compound  symmetry  functional  G [GPa]  Young's modulus [GPa]
cesium niobium telluride CsNb6Te8  P-3, no. 147  r2SCAN+rVV10  44  110
Sr7Cu8MnO16  I-4m2  r2SCAN+U  58  149
nickel aluminum bismuth phosphide NiAl31Bi16P16  C2, no. 5  r2SCAN+rVV10  33  84
holmium osmium telluride Ho5Os2Te2  Cmce, no. 64  r²SCAN  28  75
La-Ru-Pb compound La5RuPb2  Pbam, no. 55  r2SCAN+rVV10  24  61
InSiAs  Imm2, no. 44  r2SCAN+rVV10  38  95
Li-Ag-In compound LiAg14In  Amm2, no. 38  r²SCAN  29  78
Li-Pd-Sn compound Li4Pd2Sn  R-3m, no. 166  r2SCAN+rVV10  24  64
cadmium gallium aluminum antimonide CdGa7Al8Sb16  P1, no. 1  PBEsol  23  60
Ni-Rh compound Ni3Rh2  R-3m, no. 166  r²SCAN  120  308
samarium zinc aluminum antimonide Sm16Zn7AlSb32  I-42m, no. 121  r2SCAN+rVV10  35  90
Al8SiO14  Pmc21  r²SCAN  74  184
Tm-Y-Pt compound Tm3Y2Pt4  P21/c, no. 14  r²SCAN  22  61
ZnMoO4  P-1  r²SCAN  28  73
osmium monosilicide  Pm-3m, no. 221  LDA  149  389
Lu-Ag compound LuAg  Pm-3m, no. 221  r²SCAN  34.4  90.2